## monoclinic Ni₂PtP₆ [P2₁/c]
r2SCAN results
mean atomic volume: 14.3 Å³/atom

## monoclinic LiMgGaH₆ [C2]
PBEsol results
formation energy per atom: -0.12 eV/atom

## scheelite-type sodium rhenate(VII)
HSE06 results
theoretical band gap: 5.05 eV

## monoclinic SrCaH₄ [P2₁/m]
r2SCAN results
D_calc: 2.74 g cm⁻³
decomposition energy (negative if stable): 12 meV per atom
cohesive energy E_c: 2.86 eV/atom

## KLaO2 [R-3m]
r2SCAN results
r2SCAN electronic dielectric constant: 3.48

## NiIrPS3 [Pmn21]
r2SCAN+rVV10 results
magnetization M: 0.00 μ_B/atom

## NaCr5Se8 [C2/m]
r2SCAN results
mean atomic volume: 21.5 Å³/atom

## tetragonal GdRh₂GeSi [I4mm]
PBE results
formation energy per atom: -1.00 eV/atom